monoclinic Ge₂Pd₅ [C2/c, No. 15] by r2SCAN, harmonic => lowest zone-center optical phonon frequency from r2SCAN (imaginary modes shown as negative) 42 cm⁻¹, r2SCAN maximum zone-center phonon frequency without the nonanalytic correction 269 cm⁻¹, min. cell-doubling phonon freq. (r2SCAN, imaginary as negative) 22 cm⁻¹, largest imaginary phonon frequency (r2SCAN, given as negative, 0 if none) 0 cm⁻¹, highest frequency in the r²SCAN phonon dispersion 269 cm⁻¹, mean vibrational frequency from the r²SCAN functional 137 cm⁻¹
CaGe4O9 [P321] by r2SCAN, harmonic => lowest zone-center optical phonon frequency from r2SCAN (imaginary modes shown as negative) -20 cm⁻¹, r2SCAN maximum zone-center phonon frequency without the nonanalytic correction 932 cm⁻¹, min. cell-doubling phonon freq. (r2SCAN, imaginary as negative) -33 cm⁻¹, largest imaginary phonon frequency (r2SCAN, given as negative, 0 if none) -33 cm⁻¹, highest frequency in the r²SCAN phonon dispersion 933 cm⁻¹
monoclinic ordered Ba₀.₄Sr₀.₄Ca₀.₂TiO₃ [Pm, No. 6] by r2SCAN, harmonic => lowest zone-center optical phonon frequency from r2SCAN (imaginary modes shown as negative) 45 cm⁻¹, r2SCAN maximum zone-center phonon frequency without the nonanalytic correction 813 cm⁻¹, min. cell-doubling phonon freq. (r2SCAN, imaginary as negative) 39 cm⁻¹, largest imaginary phonon frequency (r2SCAN, given as negative, 0 if none) 0 cm⁻¹, highest frequency in the r²SCAN phonon dispersion 830 cm⁻¹, mean vibrational frequency from the r²SCAN functional 322 cm⁻¹
Na3GaF6 [P21/c] by r2SCAN, harmonic => lowest zone-center optical phonon frequency from r2SCAN (imaginary modes shown as negative) 72 cm⁻¹, r2SCAN maximum zone-center phonon frequency without the nonanalytic correction 539 cm⁻¹, min. cell-doubling phonon freq. (r2SCAN, imaginary as negative) 48 cm⁻¹, largest imaginary phonon frequency (r2SCAN, given as negative, 0 if none) 0 cm⁻¹, highest frequency in the r²SCAN phonon dispersion 565 cm⁻¹, mean vibrational frequency from the r²SCAN functional 258 cm⁻¹
tetragonal MnSnTe₄Tl₂ [I4̄2m, No. 121] by r2SCAN+rVV10, harmonic => lowest zone-center optical phonon frequency from r2SCAN (imaginary modes shown as negative) 25 cm⁻¹, r2SCAN maximum zone-center phonon frequency without the nonanalytic correction 203 cm⁻¹, min. cell-doubling phonon freq. (r2SCAN, imaginary as negative) 18 cm⁻¹, largest imaginary phonon frequency (r2SCAN, given as negative, 0 if none) 0 cm⁻¹, highest frequency in the r²SCAN phonon dispersion 204 cm⁻¹, mean vibrational frequency from the r²SCAN functional 87 cm⁻¹
gurimite (Ba₃O₈V₂) by r2SCAN, harmonic => lowest zone-center optical phonon frequency from r2SCAN (imaginary modes shown as negative) 41 cm⁻¹, r2SCAN maximum zone-center phonon frequency without the nonanalytic correction 872 cm⁻¹, min. cell-doubling phonon freq. (r2SCAN, imaginary as negative) 29 cm⁻¹, largest imaginary phonon frequency (r2SCAN, given as negative, 0 if none) 0 cm⁻¹, highest frequency in the r²SCAN phonon dispersion 935 cm⁻¹, mean vibrational frequency from the r²SCAN functional 331 cm⁻¹
hexagonal Ba₃O₉Te₂ [P6₃/mmc, No. 194], element: O by r2SCAN+rVV10, harmonic => lowest zone-center optical phonon frequency from r2SCAN (imaginary modes shown as negative) 54 cm⁻¹, r2SCAN maximum zone-center phonon frequency without the nonanalytic correction 771 cm⁻¹, min. cell-doubling phonon freq. (r2SCAN, imaginary as negative) 26 cm⁻¹, largest imaginary phonon frequency (r2SCAN, given as negative, 0 if none) 0 cm⁻¹, highest frequency in the r²SCAN phonon dispersion 771 cm⁻¹, mean vibrational frequency from the r²SCAN functional 326 cm⁻¹
hexagonal C₂GaTi₄ [P6₃/mmc, No. 194] by r2SCAN, harmonic => lowest zone-center optical phonon frequency from r2SCAN (imaginary modes shown as negative) 48 cm⁻¹, r2SCAN maximum zone-center phonon frequency without the nonanalytic correction 644 cm⁻¹, min. cell-doubling phonon freq. (r2SCAN, imaginary as negative) 29 cm⁻¹, largest imaginary phonon frequency (r2SCAN, given as negative, 0 if none) 0 cm⁻¹, highest frequency in the r²SCAN phonon dispersion 674 cm⁻¹, mean vibrational frequency from the r²SCAN functional 345 cm⁻¹
tetragonal AgCu₂PSe₄ [I4̄2m, No. 121] by r2SCAN, harmonic => lowest zone-center optical phonon frequency from r2SCAN (imaginary modes shown as negative) 21 cm⁻¹, r2SCAN maximum zone-center phonon frequency without the nonanalytic correction 365 cm⁻¹, min. cell-doubling phonon freq. (r2SCAN, imaginary as negative) 32 cm⁻¹, largest imaginary phonon frequency (r2SCAN, given as negative, 0 if none) 0 cm⁻¹, highest frequency in the r²SCAN phonon dispersion 384 cm⁻¹, mean vibrational frequency from the r²SCAN functional 153 cm⁻¹
orthorhombic ordered Cu₂Te₂.₅S₀.₅ [Pmmn, No. 59], element: Cu by r2SCAN, harmonic => lowest zone-center optical phonon frequency from r2SCAN (imaginary modes shown as negative) 38 cm⁻¹, r2SCAN maximum zone-center phonon frequency without the nonanalytic correction 308 cm⁻¹, min. cell-doubling phonon freq. (r2SCAN, imaginary as negative) 20 cm⁻¹, largest imaginary phonon frequency (r2SCAN, given as negative, 0 if none) 0 cm⁻¹, highest frequency in the r²SCAN phonon dispersion 310 cm⁻¹, mean vibrational frequency from the r²SCAN functional 116 cm⁻¹
tetragonal Ag₄O₄Si [P4₂/n, No. 86] by r2SCAN, harmonic => lowest zone-center optical phonon frequency from r2SCAN (imaginary modes shown as negative) 45 cm⁻¹, r2SCAN maximum zone-center phonon frequency without the nonanalytic correction 885 cm⁻¹, min. cell-doubling phonon freq. (r2SCAN, imaginary as negative) 31 cm⁻¹, largest imaginary phonon frequency (r2SCAN, given as negative, 0 if none) 0 cm⁻¹, highest frequency in the r²SCAN phonon dispersion 920 cm⁻¹, mean vibrational frequency from the r²SCAN functional 314 cm⁻¹
Zr6Co2N [C2/m] by r2SCAN, harmonic => lowest zone-center optical phonon frequency from r2SCAN (imaginary modes shown as negative) 83 cm⁻¹, r2SCAN maximum zone-center phonon frequency without the nonanalytic correction 488 cm⁻¹, min. cell-doubling phonon freq. (r2SCAN, imaginary as negative) 35 cm⁻¹, largest imaginary phonon frequency (r2SCAN, given as negative, 0 if none) 0 cm⁻¹, highest frequency in the r²SCAN phonon dispersion 494 cm⁻¹, mean vibrational frequency from the r²SCAN functional 189 cm⁻¹
Pt3Bi2Se2 [I213] by r2SCAN, harmonic => lowest zone-center optical phonon frequency from r2SCAN (imaginary modes shown as negative) 15 cm⁻¹, r2SCAN maximum zone-center phonon frequency without the nonanalytic correction 223 cm⁻¹, min. cell-doubling phonon freq. (r2SCAN, imaginary as negative) -13 cm⁻¹, largest imaginary phonon frequency (r2SCAN, given as negative, 0 if none) -13 cm⁻¹, highest frequency in the r²SCAN phonon dispersion 223 cm⁻¹
hexagonal Ca₃O₅Si [P6₃mc, No. 186] by r2SCAN, harmonic => lowest zone-center optical phonon frequency from r2SCAN (imaginary modes shown as negative) 56 cm⁻¹, r2SCAN maximum zone-center phonon frequency without the nonanalytic correction 921 cm⁻¹, min. cell-doubling phonon freq. (r2SCAN, imaginary as negative) 81 cm⁻¹, largest imaginary phonon frequency (r2SCAN, given as negative, 0 if none) 0 cm⁻¹, highest frequency in the r²SCAN phonon dispersion 994 cm⁻¹, mean vibrational frequency from the r²SCAN functional 384 cm⁻¹
orthorhombic Fe₄MnSi₃ [Amm2, No. 38] by r2SCAN, harmonic => lowest zone-center optical phonon frequency from r2SCAN (imaginary modes shown as negative) 49 cm⁻¹, r2SCAN maximum zone-center phonon frequency without the nonanalytic correction 463 cm⁻¹, min. cell-doubling phonon freq. (r2SCAN, imaginary as negative) -124 cm⁻¹, largest imaginary phonon frequency (r2SCAN, given as negative, 0 if none) -124 cm⁻¹, highest frequency in the r²SCAN phonon dispersion 463 cm⁻¹
hexagonal Ni₂SbTe [P6̄m2, No. 187] by r2SCAN, harmonic => lowest zone-center optical phonon frequency from r2SCAN (imaginary modes shown as negative) 115 cm⁻¹, r2SCAN maximum zone-center phonon frequency without the nonanalytic correction 226 cm⁻¹, min. cell-doubling phonon freq. (r2SCAN, imaginary as negative) 62 cm⁻¹, largest imaginary phonon frequency (r2SCAN, given as negative, 0 if none) 0 cm⁻¹, highest frequency in the r²SCAN phonon dispersion 236 cm⁻¹, mean vibrational frequency from the r²SCAN functional 136 cm⁻¹
orthorhombic BaO₄TlV [Pnma, No. 62] by r2SCAN, harmonic => lowest zone-center optical phonon frequency from r2SCAN (imaginary modes shown as negative) -21 cm⁻¹, r2SCAN maximum zone-center phonon frequency without the nonanalytic correction 861 cm⁻¹, min. cell-doubling phonon freq. (r2SCAN, imaginary as negative) -9 cm⁻¹, largest imaginary phonon frequency (r2SCAN, given as negative, 0 if none) -21 cm⁻¹, highest frequency in the r²SCAN phonon dispersion 879 cm⁻¹
tetragonal N₂Sc₇Sn₃ [I4/mmm, No. 139] by r2SCAN, harmonic => lowest zone-center optical phonon frequency from r2SCAN (imaginary modes shown as negative) 66 cm⁻¹, r2SCAN maximum zone-center phonon frequency without the nonanalytic correction 497 cm⁻¹, min. cell-doubling phonon freq. (r2SCAN, imaginary as negative) 27 cm⁻¹, largest imaginary phonon frequency (r2SCAN, given as negative, 0 if none) 0 cm⁻¹, highest frequency in the r²SCAN phonon dispersion 507 cm⁻¹, mean vibrational frequency from the r²SCAN functional 228 cm⁻¹
hexagonal Ca₅O₁₃V₃ [P6₃/m, No. 176] by harmonic phonons (r2SCAN, with PBEsol+U's Born charges) => lowest zone-center optical phonon frequency from r2SCAN (imaginary modes shown as negative) 26 cm⁻¹, r2SCAN maximum zone-center phonon frequency without the nonanalytic correction 949 cm⁻¹, min. cell-doubling phonon freq. (r2SCAN, imaginary as negative) 43 cm⁻¹, largest imaginary phonon frequency (r2SCAN, given as negative, 0 if none) 0 cm⁻¹, highest frequency in the r²SCAN phonon dispersion 949 cm⁻¹, mean vibrational frequency from the r²SCAN functional 363 cm⁻¹
Sc4O4SeS2 [Amm2] by r2SCAN, harmonic => lowest zone-center optical phonon frequency from r2SCAN (imaginary modes shown as negative) 61 cm⁻¹, r2SCAN maximum zone-center phonon frequency without the nonanalytic correction 590 cm⁻¹, min. cell-doubling phonon freq. (r2SCAN, imaginary as negative) -43 cm⁻¹, largest imaginary phonon frequency (r2SCAN, given as negative, 0 if none) -43 cm⁻¹, highest frequency in the r²SCAN phonon dispersion 645 cm⁻¹
rhombohedral ordered Mg₀.₅Hg₀.₅O [R3̄m, No. 166] by r2SCAN, harmonic => lowest zone-center optical phonon frequency from r2SCAN (imaginary modes shown as negative) 135 cm⁻¹, r2SCAN maximum zone-center phonon frequency without the nonanalytic correction 682 cm⁻¹, min. cell-doubling phonon freq. (r2SCAN, imaginary as negative) 22 cm⁻¹, largest imaginary phonon frequency (r2SCAN, given as negative, 0 if none) 0 cm⁻¹, highest frequency in the r²SCAN phonon dispersion 754 cm⁻¹, mean vibrational frequency from the r²SCAN functional 320 cm⁻¹
Cd6MnO8 [Fm-3m] by r2SCAN, harmonic => lowest zone-center optical phonon frequency from r2SCAN (imaginary modes shown as negative) 64 cm⁻¹, r2SCAN maximum zone-center phonon frequency without the nonanalytic correction 546 cm⁻¹, min. cell-doubling phonon freq. (r2SCAN, imaginary as negative) 59 cm⁻¹, largest imaginary phonon frequency (r2SCAN, given as negative, 0 if none) 0 cm⁻¹, highest frequency in the r²SCAN phonon dispersion 557 cm⁻¹, mean vibrational frequency from the r²SCAN functional 274 cm⁻¹
monoclinic BiCa₂F [P2₁/c, No. 14] by r2SCAN, harmonic => lowest zone-center optical phonon frequency from r2SCAN (imaginary modes shown as negative) 38 cm⁻¹, r2SCAN maximum zone-center phonon frequency without the nonanalytic correction 362 cm⁻¹, min. cell-doubling phonon freq. (r2SCAN, imaginary as negative) 27 cm⁻¹, largest imaginary phonon frequency (r2SCAN, given as negative, 0 if none) 0 cm⁻¹, highest frequency in the r²SCAN phonon dispersion 370 cm⁻¹, mean vibrational frequency from the r²SCAN functional 168 cm⁻¹
rhombohedral IKO₃ [R3c, No. 161] by r2SCAN, harmonic => lowest zone-center optical phonon frequency from r2SCAN (imaginary modes shown as negative) 31 cm⁻¹, r2SCAN maximum zone-center phonon frequency without the nonanalytic correction 795 cm⁻¹, min. cell-doubling phonon freq. (r2SCAN, imaginary as negative) 20 cm⁻¹, largest imaginary phonon frequency (r2SCAN, given as negative, 0 if none) 0 cm⁻¹, highest frequency in the r²SCAN phonon dispersion 812 cm⁻¹, mean vibrational frequency from the r²SCAN functional 282 cm⁻¹
Ni3AlO6 [R3] by r2SCAN, harmonic => lowest zone-center optical phonon frequency from r2SCAN (imaginary modes shown as negative) 199 cm⁻¹, r2SCAN maximum zone-center phonon frequency without the nonanalytic correction 654 cm⁻¹, min. cell-doubling phonon freq. (r2SCAN, imaginary as negative) 107 cm⁻¹, highest frequency in the r²SCAN phonon dispersion 666 cm⁻¹
cubic KO₃Ta [Pm3̄m, No. 221] by r2SCAN, harmonic => lowest zone-center optical phonon frequency from r2SCAN (imaginary modes shown as negative) -20 cm⁻¹, r2SCAN maximum zone-center phonon frequency without the nonanalytic correction 531 cm⁻¹, min. cell-doubling phonon freq. (r2SCAN, imaginary as negative) 42 cm⁻¹, largest imaginary phonon frequency (r2SCAN, given as negative, 0 if none) -20 cm⁻¹, highest frequency in the r²SCAN phonon dispersion 929 cm⁻¹; vs experimental value: highest zone-centre phonon = 838 cm⁻¹ (cubic perovskite, 232 K, infrared reflectance)
trigonal MgN₂Zn₂ [P3̄m1, No. 164] by r2SCAN, harmonic => lowest zone-center optical phonon frequency from r2SCAN (imaginary modes shown as negative) 146 cm⁻¹, r2SCAN maximum zone-center phonon frequency without the nonanalytic correction 449 cm⁻¹, min. cell-doubling phonon freq. (r2SCAN, imaginary as negative) 39 cm⁻¹, largest imaginary phonon frequency (r2SCAN, given as negative, 0 if none) 0 cm⁻¹, highest frequency in the r²SCAN phonon dispersion 617 cm⁻¹, mean vibrational frequency from the r²SCAN functional 300 cm⁻¹
rock-salt TiC [Fm-3m], element: Ti by r2SCAN, harmonic => lowest zone-center optical phonon frequency from r2SCAN (imaginary modes shown as negative) 511 cm⁻¹, r2SCAN maximum zone-center phonon frequency without the nonanalytic correction 511 cm⁻¹, min. cell-doubling phonon freq. (r2SCAN, imaginary as negative) 255 cm⁻¹, largest imaginary phonon frequency (r2SCAN, given as negative, 0 if none) 0 cm⁻¹, highest frequency in the r²SCAN phonon dispersion 743 cm⁻¹, mean vibrational frequency from the r²SCAN functional 450 cm⁻¹
Y2Pd5Au5 [C2/m] by r2SCAN, harmonic => lowest zone-center optical phonon frequency from r2SCAN (imaginary modes shown as negative) 63 cm⁻¹, r2SCAN maximum zone-center phonon frequency without the nonanalytic correction 186 cm⁻¹, min. cell-doubling phonon freq. (r2SCAN, imaginary as negative) 36 cm⁻¹, largest imaginary phonon frequency (r2SCAN, given as negative, 0 if none) 0 cm⁻¹, highest frequency in the r²SCAN phonon dispersion 194 cm⁻¹, mean vibrational frequency from the r²SCAN functional 111 cm⁻¹
WRh2Zn [P4/mmm] by r2SCAN, harmonic => lowest zone-center optical phonon frequency from r2SCAN (imaginary modes shown as negative) 138 cm⁻¹, r2SCAN maximum zone-center phonon frequency without the nonanalytic correction 229 cm⁻¹, min. cell-doubling phonon freq. (r2SCAN, imaginary as negative) 63 cm⁻¹, largest imaginary phonon frequency (r2SCAN, given as negative, 0 if none) 0 cm⁻¹, highest frequency in the r²SCAN phonon dispersion 256 cm⁻¹, mean vibrational frequency from the r²SCAN functional 167 cm⁻¹
monoclinic Rh₄Si₃Sr [P2₁/m, No. 11] by r2SCAN, harmonic => lowest zone-center optical phonon frequency from r2SCAN (imaginary modes shown as negative) 91 cm⁻¹, r2SCAN maximum zone-center phonon frequency without the nonanalytic correction 404 cm⁻¹, min. cell-doubling phonon freq. (r2SCAN, imaginary as negative) 42 cm⁻¹, largest imaginary phonon frequency (r2SCAN, given as negative, 0 if none) 0 cm⁻¹, highest frequency in the r²SCAN phonon dispersion 404 cm⁻¹, mean vibrational frequency from the r²SCAN functional 212 cm⁻¹
full-Heusler AuBiSr₂ by r2SCAN+rVV10, harmonic => lowest zone-center optical phonon frequency from r2SCAN (imaginary modes shown as negative) 41 cm⁻¹, r2SCAN maximum zone-center phonon frequency without the nonanalytic correction 119 cm⁻¹, min. cell-doubling phonon freq. (r2SCAN, imaginary as negative) 31 cm⁻¹, largest imaginary phonon frequency (r2SCAN, given as negative, 0 if none) 0 cm⁻¹, highest frequency in the r²SCAN phonon dispersion 151 cm⁻¹, mean vibrational frequency from the r²SCAN functional 76 cm⁻¹